Compound	Symmetry	Case	Functional	Remark	Result
Hf3ZrO8	Amm2	+1.6% uniaxial strain along [100]	PET-OMat-S (machine-learned potential)	-	ΔE vs. the undeformed cell 1.939 meV atom⁻¹; uniaxial stress (tension positive) 3.463 GPa
Hf4CN3	Pm-3m	+1% biaxial strain in the (001) plane, other dimensions held	PET-MAD-S 1.6 (machine-learned potential)	-	ΔE vs. the undeformed cell 4.502 meV atom⁻¹; half-trace of the in-plane stress tensor (compression negative) 5.832 GPa
silica	Cc	+3% uniaxial strain along [010], other dimensions held	non-SCC DFTB (tight binding)	-	ΔE vs. the undeformed cell 2.313 meV atom⁻¹; uniaxial stress (tension positive) 1.638 GPa
B2NP	R3m	-1% biaxial strain in the (0001) plane	LDA	-	ΔE vs. the undeformed cell 2.908 meV atom⁻¹; half-trace of the in-plane stress tensor (compression negative) -5.373 GPa
Nb3Mn8Al	P3m1	-3% biaxial strain in the (0001) plane	PET-OMat-S (machine-learned potential)	-	ΔE vs. the undeformed cell 23.48 meV atom⁻¹; half-trace of the in-plane stress tensor (compression negative) -10.34 GPa
Cd3In2SiO8	Cm	-1% biaxial strain in the (100) plane	MACE-MPA-0 (machine-learned potential)	-	ΔE vs. the undeformed cell 1.277 meV atom⁻¹; half-trace of the in-plane stress tensor (compression negative) -1.531 GPa
lead(II) oxide	-	nanosheet, +1% biaxial strain in its plane	SevenNet-0 (machine-learned potential)	-	ΔE vs. the undeformed cell 1.373 meV atom⁻¹; average in-plane stress (tensile positive) 0.521 N/m
Cd3SeTe2	C2	+3% biaxial strain in the (001) plane	bond-order (force field)	doubtful: it relaxed to a cell whose proportions differ from the given one's by over 8%	ΔE vs. the undeformed cell 6.253 meV atom⁻¹; half-trace of the in-plane stress tensor (compression negative) 1.168 GPa
Mo3InTe3	P63/m	+2% uniaxial strain along [11-20], other dimensions held	PBE	-	ΔE vs. the undeformed cell 1.126 meV atom⁻¹; uniaxial stress (tension positive) 0.650 GPa
Ti5Ge3	P63/mcm	+1% biaxial strain in the (0001) plane	MACE-MPA-0 (machine-learned potential)	-	ΔE vs. the undeformed cell 3.171 meV atom⁻¹; half-trace of the in-plane stress tensor (compression negative) 3.111 GPa
cuprite cuprous oxide	-	+2.4% biaxial strain in the (001) plane, other dimensions held	AM05	-	ΔE vs. the undeformed cell 11.87 meV atom⁻¹; half-trace of the in-plane stress tensor (compression negative) 5.699 GPa
Fe4Co	Fmmm	+3% uniaxial strain along [100], other dimensions held	PET-OMat-S (machine-learned potential)	-	ΔE vs. the undeformed cell 6.712 meV atom⁻¹; uniaxial stress (tension positive) 6.165 GPa
Ga3AlN4	Cm	-3% uniaxial strain along [001]	SevenNet-0 (machine-learned potential)	-	ΔE vs. the undeformed cell 8.135 meV atom⁻¹; uniaxial stress (tension positive) -7.495 GPa
scandium tantalate	Pc	-1% biaxial strain in the (010) plane	PBEsol	-	ΔE vs. the undeformed cell 1.791 meV atom⁻¹; half-trace of the in-plane stress tensor (compression negative) -2.538 GPa
CdGa2SnO6	P-3m1	+1% biaxial strain in the (0001) plane	CHGNet 0.3.0+D3(BJ) (machine-learned potential)	-	ΔE vs. the undeformed cell 0.788 meV atom⁻¹; half-trace of the in-plane stress tensor (compression negative) 0.962 GPa
Ba3In2O6	I4/mmm	-2.4% uniaxial strain along [001]	PBE	-	ΔE vs. the undeformed cell 3.917 meV atom⁻¹; uniaxial stress (tension positive) -2.894 GPa